Calculated properties

With DFT-r2SCAN, we obtain for WIrO<sub>4</sub> [Cmmm, orthorhombic] a density of states N(E) averaged over approximately E<sub>F</sub> ± 0.2 eV of 0.240 states/eV per atom. With PBE+D3(BJ), we obtain for MoSeTe [R3m] an a of 3.393 Å, a c of 19.63 Å, a ρ<sub>calc</sub> of 7.697 g/cm^3, an average distance from each atom to its closest neighbor of 2.596 Å and a mean interlayer d-spacing of 6.545 Å. Calculations on a neutral vacancy on the C sublattice (VC) in TaNb<sub>2</sub>CN<sub>2</sub> [Immm, orthorhombic] (30-atom cell, from the pure elements) with PET-OMat-S (machine-learned potential) yield an energy of formation of 0.55 eV. Calculations on the (110) surface of LiNiCdIn [F-43m, cubic] (9.0 Å film) with DFT-PBE yield a density of states N(E) averaged over approximately E<sub>F</sub> ± 0.2 eV of 0.436 states/eV per atom. Calculations on TiSe [Pnma, orthorhombic] with DFT-PBEsol yield a density of states N(E) averaged over approximately E<sub>F</sub> ± 0.4 eV of 0.614 states/eV per atom. Calculations on a (11-20) film of GaAlPSb (about 8 Å thick (on the ordered crystal's own axes), with Bi for the outermost Sb) with HSE06@PBE yield a valence band maximum below the vacuum level of 5.07 eV. With DFT-PBEsol, we obtain for the (100) surface of NiAl2 [C2/m] (6.3 Å film) a specific surface energy of 1.60 J m⁻². With DFT-PBE, we obtain for a substitutional Zn impurity at the Al site (ZnAl) in MgScAlO<sub>4</sub> [R3m, rhombohedral] (1 in 4) a net spin magnetic moment per cell of 0.999 μ_B and a maximum atom-resolved spin moment of 0.192 μ_B. Calculations on AlIn<sub>2</sub>GaTe<sub>2</sub>Se<sub>2</sub> [C2, monoclinic] with AM05 yield a volume of 28.3 Å3/atom. Calculations on a (100) surface slab of ThCo<sub>2</sub>As<sub>2</sub> (about 8 Å thick (on the ordered crystal's own axes), with Ni for the outermost Co) with DFT-PBEsol yield a work function Φ of 4.15 eV. With PET-OMAD-S (machine-learned potential), we obtain for SrAu<sub>5</sub> [P6/mmm, hexagonal] a ΔH<sub>f</sub> of -0.43 eV per atom. With PET-OMat-S (machine-learned potential), we obtain for Mg<sub>2</sub>CdZn<sub>3</sub>Se<sub>6</sub> [P31m, trigonal] a volume of 25.7 Å3/atom.